Computed values

Formula; Space group; System; Theory; Remark; E_form [eV/atom]; experimental value
AlGaP₂; P4̄m2, No. 115; -; PET-OMAD-S (machine-learned potential); -; -0.5; -
In₂Ni₃Pd; P6̄m2, No. 187; -; optB86b-vdW; -; -0.1; -
Se₂Ti; Pbcn, No. 60; -; DFT (r2SCAN); -; -1.2; -
CaSb₂Zn₂; P3̄m1, No. 164; -; DFT (PBE); -; -0.4; -
rutile SnO2; P42/mnm; started as rutile; rSCAN; doubtful: it includes the strain energy of another functional's geometry; -2.0; formation enthalpy -580.7 kJ/mol, or -2.006 eV/atom (tetragonal, 298 K)
B₂Os; P6₃/mmc, No. 194; -; DFT (PBEsol); -; -0.2; -
RhCuTi2; P4/mmm; -; DFT (PBEsol); -; -0.4; -
sphalerite (SZn); -; -; PET-OMAD-S (machine-learned potential); -; -0.8; formation enthalpy -205.98 kJ/mol (sphalerite, 298.15 K)
CuTaW₂; F4̄3m, No. 216; -; DFT (r2SCAN); -; 0.3; -
N₄Nb₂TaZr; P4mm, No. 99; -; PET-OMat-S (machine-learned potential); -; -1.2; -
antiperovskite IK₃O; -; -; DFT (PBEsol); -; -1.3; -
AlCu₂Ni; F4̄3m, No. 216; -; AM05; doubtful: it includes the strain energy of another functional's geometry; -0.3; -
GaN₂Sc; P3m1, No. 156; -; PET-OMat-S (machine-learned potential); -; -1.1; -
W2RuCu; I4/mmm; -; revPBE; doubtful: it includes the strain energy of another functional's geometry; 0.3; -
BGaP₂; P4̄m2, No. 115; -; DFT (PBE); -; -0.2; -
BeCa₂N₂; I4/mmm, No. 139; -; PET-OMat-S (machine-learned potential); -; -1.0; -
C₂SiZr; P6₃mc, No. 186; -; PET-OMAD-S (machine-learned potential); -; 0.0; -
CSi; P6₃/mmc, No. 194; -; DFT (r2SCAN); doubtful: it includes the strain energy of another functional's geometry; 0.5; CSi (β, cubic, F-43m): formation enthalpy -65.3 kJ/mol (298 K)
Ge₂TiV; P4/mmm, No. 123; -; DFT (PBEsol); -; -0.2; -
rock-salt CTi; -; -; SevenNet-0 (machine-learned potential); -; -0.9; formation enthalpy -185 kJ/mol (NaCl type, 298 K)
BNbTi; P3m1, No. 156; -; DFT (PBEsol); -; -0.2; -
HfZr2N3; I4/mmm; -; PW91; -; -2.0; -
TiMoSi; I41md; -; DFT (r2SCAN); -; 0.2; -
HfN₄Zr₃; I4/mmm, No. 139; -; DFT (PBEsol); -; -1.9; -